Calculated properties

ordered Hf0.5Zr0.5O2 in I4_1/a, +1.2% [001] uniaxial strain / DFT (PBEsol) (remark: doubtful) / directionally averaged hole effective mass (harmonic mean) 1.226 m0
ordered Sn0.75Si0.25O2 in Pmmm, using the Sn3GeO8 cell parameters / BLYP / directionally averaged hole effective mass (harmonic mean) 1.892 m0
tetragonal YOCl in P4/nmm, +3% biaxial strain in the (001) plane, other dimensions held / rev-vdW-DF2 (remark: doubtful) / directionally averaged hole effective mass (harmonic mean) 1.091 m0
Y2ScInN4 in R3m, -2.4% biaxial strain in the (0001) plane / DFT (PBE) / directionally averaged hole effective mass (harmonic mean) 0.433 m0 / strain energy per atom 19.50 meV/atom / mean biaxial stress (tension positive) -9.915 GPa
KH2PO3S in Cm, +3% equibiaxial strain in (100) / DFT (PBE) (remark: doubtful) / directionally averaged hole effective mass (harmonic mean) 7.731 m0
ordered AlP0.4As0.6 in R3m / rev-vdW-DF2 / directionally averaged hole effective mass (harmonic mean) 0.305 m0 / G_VRH 43.33 GPa / VRH Young's modulus 108.6 GPa / C11 139.2 GPa / C12 44.66 GPa
ordered Sn0.5Ge0.5O in P4/nmm, +0.8% equibiaxial strain in (001) / DFT-LDA / directionally averaged hole effective mass (harmonic mean) 0.644 m0 / strain energy per atom 1.255 meV/atom / mean biaxial stress (tension positive) 1.832 GPa
HfWO5 in Pm, +1.2% shear strain between [010] and [001] / AM05 / directionally averaged hole effective mass (harmonic mean) 1.996 m0 / strain energy per atom 0.239 meV/atom / shear stress 0.507 GPa
AlCd2InO5 in P6_3/mmc / r2SCAN meta-GGA / directionally averaged hole effective mass (harmonic mean) 2.039 m0
Sc3AlO6 in Cm, [010] axis strained by +1.6%, remaining dimensions unchanged / DFT (PBE) (remark: doubtful) / directionally averaged hole effective mass (harmonic mean) 2.671 m0
Al2TaSbO8 in Cm / DFT (PBEsol) (remark: doubtful) / directionally averaged hole effective mass (harmonic mean) 3.275 m0
BiSbSe3, sheet, +1.5% biaxial strain in its plane / DFT (PBEsol) / directionally averaged hole effective mass (harmonic mean) 0.900 m0 / strain energy per atom 3.353 meV/atom / mean in-plane stress (σxx + σyy)/2 (negative in compression) 1.262 N/m
LaLuAl2O6 in R3, +0.5% equibiaxial strain in (0001) / optB88-vdW (remark: doubtful) / directionally averaged hole effective mass (harmonic mean) 1.009 m0
LuAlTa2O8 in P2 / DFT (PBEsol) / directionally averaged hole effective mass (harmonic mean) 1.855 m0
PbWO5 in Pm, using the HfWO5 cell parameters / DFT (PBEsol) (remark: doubtful) / directionally averaged hole effective mass (harmonic mean) 2.385 m0
GaTe, sheet / DFT (PBEsol) / directionally averaged hole effective mass (harmonic mean) 0.335 m0